Calculated properties

Compound & Case & Method & Ti–O distance to the 4 nearest O neighbors [angstrom] & Radial force constant k$_{r}$ between Ti and each of its 4 nearest O neighbours [eV/Å²] & Ti–O distance (5th to 6th nearest O atoms) [angstrom] & Ti–O stretching force constant for the 5th to 6th nearest O atoms [eV/Å²] \\
\hline
tetragonal rutile SnO$_{2}$ & titanium replacing tin, neutral & DFT-PBEsol & 1.98 & 3.0 & 2.00 & 1.8 \\